HSE06 gives Fe on Si's site in zinc-blende SiGe (space group F-43m) (an ordered alloy, charge 0, spin 2, about C3v symmetry) a net spin on all the Fe atoms of 3.73 electrons, a net spin on all the Ge atoms of 0.13 electrons and a net spin on all the Si atoms of 0.13 electrons. PBEsol on HSE06 geometries predicts that Fe on Y's site in cubic Y2O3 (space group Ia-3) (charge +1, spin 2, on the Y site with 6 O at a mean 2.28 Å, about Ci symmetry) has a net spin on all the Fe atoms of 3.29 electrons, a net spin on all the O atoms of 0.66 electrons and a net spin on all the Y atoms of 0.05 electrons.